Calculated properties

Te-doped AlSb (F-43m, 2.7×10²⁰ cm⁻³, 1.56% of Sb sites substituted), periodic array of neutral dopants, at the undoped r2SCAN+rVV10 lattice, no spin-orbit coupling
functional: TASK on r²SCAN geometries
remark: the same calculation in HSE06 missed its lab check
computed doped-minus-undoped band gap difference using the host-like band edges: -0.026 eV

V-doped 2H-WSe2 (P63/mmc) with 4.17% of W sites substituted (6.7×10²⁰ cm⁻³), bulk layered crystal, periodic array of neutral dopants, at the undoped r2SCAN+rVV10 lattice, no spin-orbit coupling
functional: r²SCAN on r²SCAN+rVV10 geometries
remark: the same calculation in HSE06 missed its lab check
computed doped-minus-undoped band gap difference using the host-like band edges: -0.049 eV

Ge-doped BP (F-43m, 6.7×10²⁰ cm⁻³, 1.56% of P sites substituted), periodic array of neutral dopants, at the undoped r2SCAN lattice, no spin-orbit coupling
functional: LAK on r²SCAN geometries
remark: the same calculation in HSE06 missed its lab check
computed doped-minus-undoped band gap difference using the host-like band edges: -0.105 eV

Zn2SnO4 (P4122) with Ge on 12.5% of the Sn sites (1.5×10²¹ cm⁻³), periodic array of neutral dopants, at the undoped r2SCAN lattice, no spin-orbit coupling
functional: r²SCAN
remark: the same calculation in HSE06 missed its lab check
computed doped-minus-undoped band gap difference using the host-like band edges: -0.026 eV

Si_Zn-doped Zn2SnO4 (P4122) at 6.25% site fraction, 1.5×10²¹ Si/cm³, periodic array of neutral dopants, site beside 4 O, at the undoped r2SCAN lattice, site symmetry 2, no spin-orbit coupling
functional: r²SCAN
remark: the same calculation in HSE06 missed its lab check; another form is close in energy, and other methods may prefer it
computed doped-minus-undoped band gap difference using the host-like band edges: -0.138 eV

silicon-doped cubic BN (space group F-43m), 1.56% N-site substitution, 1.3×10²¹ cm⁻³, periodic array of neutral dopants, at the undoped r2SCAN lattice, site symmetry 3m, no spin-orbit coupling
functional: HSE06 on r²SCAN geometries
remark: not checked against measurements; another form is close in energy, and other methods may prefer it; other states lie between the host-like edges
computed doped-minus-undoped band gap difference using the host-like band edges: 0.178 eV
computed gap between occupied and unoccupied bands of the doped supercell at the sampled k-points: 1.177 eV

C-doped AlAs (F-43m, 6.8×10²⁰ cm⁻³, 3.12% of Al sites substituted), periodic array of neutral dopants, at the undoped r2SCAN lattice, no spin-orbit coupling
functional: r²SCAN
remark: not checked against measurements
computed doped-minus-undoped band gap difference using the host-like band edges: -0.037 eV

Se-doped 2H-WS2 (P63/mmc) with 1% of S sites substituted (3.7×10²⁰ cm⁻³), bulk layered crystal, periodic array of neutral dopants, at the undoped r2SCAN+rVV10 lattice, no spin-orbit coupling
functional: TASK on r²SCAN+rVV10 geometries
remark: the same calculation in HSE06 missed its lab check
computed doped-minus-undoped band gap difference using the host-like band edges: -0.004 eV

ZnSe (F-43m) with a substitutional iodine concentration of 1.4×10²¹ cm⁻³ (6.25% of the selenium sublattice), periodic array of neutral dopants, at the undoped r2SCAN lattice, no spin-orbit coupling
functional: LAK on r²SCAN geometries
remark: the same calculation in HSE06 missed its lab check
computed doped-minus-undoped band gap difference using the host-like band edges: 0.053 eV

ZnO (P63mc) with Hf on 6.25% of the Zn sites (2.6×10²¹ cm⁻³), periodic array of neutral dopants, at the undoped r2SCAN lattice, site symmetry 3m, no spin-orbit coupling
functional: TASK on r²SCAN geometries
remark: the same calculation in HSE06 missed its lab check; another form is close in energy, and other methods may prefer it
computed doped-minus-undoped band gap difference using the host-like band edges: -0.382 eV

2H-MoSe2 (P63/mmc) with I on 2.08% of the Se sites (6.7×10²⁰ cm⁻³), bulk layered crystal, periodic array of neutral dopants, at the undoped r2SCAN+rVV10 lattice, no spin-orbit coupling
functional: r²SCAN on r²SCAN+rVV10 geometries
remark: the same calculation in HSE06 missed its lab check
computed doped-minus-undoped band gap difference using the host-like band edges: -0.061 eV

2H-MoSe2 (P63/mmc) with Re on 4.17% of the Mo sites (6.7×10²⁰ cm⁻³), bulk layered crystal, periodic array of neutral dopants, at the undoped r2SCAN+rVV10 lattice, no spin-orbit coupling
functional: LAK on r²SCAN+rVV10 geometries
remark: the same calculation in HSE06 missed its lab check
computed doped-minus-undoped band gap difference using the host-like band edges: -0.004 eV

germanium-doped cubic BN (space group F-43m), 1.56% B-site substitution, 1.3×10²¹ cm⁻³, periodic array of neutral dopants, at the undoped r2SCAN lattice, no spin-orbit coupling
functional: HSE06 on r²SCAN geometries
remark: this method missed its lab check
computed doped-minus-undoped band gap difference using the host-like band edges: -0.148 eV

GaAlAs2 (P-4m2) with Be on 6.25% of the Al sites (6.8×10²⁰ cm⁻³), ordered alloy, periodic array of neutral dopants, at the undoped r2SCAN lattice, no spin-orbit coupling
functional: LAK on r²SCAN geometries
remark: the same calculation in HSE06 missed its lab check
computed doped-minus-undoped band gap difference using the host-like band edges: -0.041 eV

GaAlAs2 (P-4m2) with Se on 1.56% of the As sites (3.4×10²⁰ cm⁻³), ordered alloy, periodic array of neutral dopants, at the undoped r2SCAN lattice, no spin-orbit coupling
functional: LAK on r²SCAN geometries
remark: the same calculation in HSE06 missed its lab check
computed doped-minus-undoped band gap difference using the host-like band edges: -0.016 eV

P-4m2 phase of Si3Ge with indium substituted for 3.12% of its germanium atoms (3.8×10²⁰ dopants per cm³), ordered alloy, periodic array of neutral dopants, at the undoped r2SCAN lattice, no spin-orbit coupling
functional: LAK on r²SCAN geometries
remark: the same calculation in HSE06 missed its lab check
computed doped-minus-undoped band gap difference using the host-like band edges: -0.115 eV

In2O3 (Ia-3) with Zr on 1.56% of the In sites (4.8×10²⁰ cm⁻³), periodic array of neutral dopants, site beside 6 O, at the undoped r2SCAN lattice, site symmetry 2, no spin-orbit coupling
functional: r²SCAN
remark: the same calculation in HSE06 missed its lab check; another form is close in energy, and other methods may prefer it
computed doped-minus-undoped band gap difference using the host-like band edges: 0.046 eV

3C-SiC (F-43m) containing 3.0×10²¹ cm⁻³ of substitutional Pb_Si (6.25% of the Si sublattice), periodic array of neutral dopants, at the undoped r2SCAN lattice, no spin-orbit coupling
functional: r²SCAN
remark: the same calculation in HSE06 missed its lab check
computed doped-minus-undoped band gap difference using the host-like band edges: 0.077 eV

diamond-cubic Ge (Fd-3m) with 3.12% of its atoms replaced by Ti (1.4×10²¹ cm⁻³), periodic array of neutral dopants, at the undoped r2SCAN lattice, no spin-orbit coupling, conduction band edge taken at L
functional: LAK on r²SCAN geometries
remark: the same calculation in HSE06 missed its lab check; other states lie between the host-like edges
computed doped-minus-undoped band gap difference using the host-like band edges: 0.367 eV

In2O3 in the Ia-3 structure with 3.12% substitution of In by Te (9.5×10²⁰ cm⁻³), periodic array of neutral dopants, site beside 6 O, at the undoped r2SCAN lattice, site symmetry 3, no spin-orbit coupling
functional: TASK on r²SCAN geometries
remark: the same calculation in HSE06 missed its lab check; another form is close in energy, and other methods may prefer it
computed doped-minus-undoped band gap difference using the host-like band edges: 0.269 eV

hexagonal GaN (P63mc) with Hf substituting for 6.25% of the Ga atoms (2.7×10²¹ cm⁻³), periodic array of neutral dopants, at the undoped r2SCAN lattice, no spin-orbit coupling
functional: r²SCAN
remark: the same calculation in HSE06 missed its lab check
computed doped-minus-undoped band gap difference using the host-like band edges: 0.054 eV